First-principles data

Calculations on La2Cu2O5 [P2/c, No. 13] with r2SCAN+U yield a ρ of 6.80 g/cm³ and an energy above the lowest-energy combination of other phases of 73 meV per atom.
Calculations on the (100) surface of Ba3SbI3 [Pm-3m, No. 221] with DFT-r2SCAN (remark: perhaps lowered by a distortion) yield a specific surface energy of 0.30 J m⁻².
Calculations on Mn3Co6Ge2P [P-3m1, No. 164] with DFT-r2SCAN yield a G of 102 GPa and a tensile modulus of 266 GPa.
Calculations on CrVF8 [P-1, No. 2] with r2SCAN+U yield a max. atomic moment of 2.38 Bohr magnetons, a saturation magnetization of 0.00 T and a ferromagnetic stabilization energy relative to the lowest competing magnetic order of -6 meV per magnetic atom.
Calculations on Bi2AlO5 [C2/c, No. 15] with r2SCAN+rVV10 yield a ρ of 7.57 g/cm³, an energy above the lowest-energy combination of other phases of 47 meV per atom and a cohesive energy Ec of 4.77 eV per atom.
With r2SCAN+U+rVV10, we obtain for Cu6Tc5O16 [C2, No. 5] a G of 28 GPa and a tensile modulus of 70 GPa.
Calculations on Co3AuO6 [P2/m, No. 10] with r2SCAN+U yield an atomic volume of 13.1 Å³ per atom.
With DFT-r2SCAN, we obtain for Li2NiSc2S5 [R-3m, No. 166] a compression modulus of 40 GPa.